Calculated properties

| Formula | Symmetry | System | Method | Remark | Result |
|---|---|---|---|---|---|
| Pb2CoHgO4 | P4/mmm | - | GGA-PBEsol | - | DOS near E_F (about ±0.2 eV) 0.500 states/eV per atom; spin polarisation in the vicinity of the Fermi level -50.66 %; highest spin magnetic moment among all atomic sites 1.323 μB |
| Heusler Rh2CuSn | Fm-3m | +3.6% biaxial strain in the (001) plane | LDA | - | DOS near E_F (about ±0.2 eV) 0.353 states/eV per atom; mean Fermi velocity ⟨v_F⟩ 5.722 10⁵ m/s; energy relative to the unstrained structure 22.64 meV atom⁻¹; average in-plane normal stress (+ tensile, − compressive) 7.504 GPa |
| W4Mo3 | Fmm2 | - | GGA-PBE | - | DOS near E_F (about ±0.2 eV) 0.533 states/eV per atom |
| ZrVSiGe | Pmm2 | - | r²SCAN | - | DOS near E_F (about ±0.2 eV) 0.481 states/eV per atom |
| InVO2Se2 | P-6m2 | - | PBE+D3(BJ) | - | DOS near E_F (about ±0.2 eV) 0.444 states/eV per atom; spin polarisation in the vicinity of the Fermi level -42.75 %; highest spin magnetic moment among all atomic sites 0.452 μB |
| AuCu3-type ThSn3 | Pm-3m | - | rSCAN | - | DOS near E_F (about ±0.2 eV) 0.711 states/eV per atom |
| LiFeHf2O6 | Pmm2 | at 8 GPa | GGA-PBEsol | - | DOS near E_F (about ±0.2 eV) 0.390 states/eV per atom; spin polarisation in the vicinity of the Fermi level -82.05 %; highest spin magnetic moment among all atomic sites 3.857 μB |
| AuCu3-type ScIn3 | - | -2.4% strain applied along the [111] axis | GGA-PBEsol | - | DOS near E_F (about ±0.2 eV) 0.499 states/eV per atom; energy relative to the unstrained structure 3.740 meV atom⁻¹; uniaxial stress σ (positive in tension) -2.101 GPa |
| CoVS2Se2 | P-6m2 | - | r²SCAN+rVV10 | - | DOS near E_F (about ±0.2 eV) 0.379 states/eV per atom; spin polarisation in the vicinity of the Fermi level -26.23 %; highest spin magnetic moment among all atomic sites 0.952 μB |
| CsCl-type LiPd | Pm-3m | - | GGA-PBEsol | - | DOS near E_F (about ±0.2 eV) 0.344 states/eV per atom; mean Fermi velocity ⟨v_F⟩ 7.555 10⁵ m/s; G_Hill 34.12 GPa; VRH Young's modulus 90.48 GPa; E − E(P-6m2) 40.97 meV atom⁻¹; Poisson's ratio (Voigt–Reuss–Hill average) 0.326 |
| Cu3As | P6_3/mmc | - | AM05 | doubtful | DOS near E_F (about ±0.2 eV) 0.132 states/eV per atom |
| Sn2TiSe3Te3 | P3m1 | - | r²SCAN+rVV10 | - | DOS near E_F (about ±0.2 eV) 0.351 states/eV per atom |